Within r²SCAN-D4//ωB97X-D3(BJ), F atom loss from gaseous TaF3Cl to form TaF2Cl (remark: not checked against measurements) is found to have a bond dissociation energy at 0 K of 5.97 eV.
Interstitial Si in zinc-blende InAs (F-43m) (charge +2) was studied in r²SCAN (remark: the host's gap nearly or wholly closes in this functional), where its stretching force constant between Si and As (the 3 nearest As) equals 1.7 eV/Å², its stretching force constant between Si and As (the 4th nearest As) equals 1.7 eV/Å² and its stretching force constant between Si and In (the 6 nearest In) equals 1.7 eV/Å².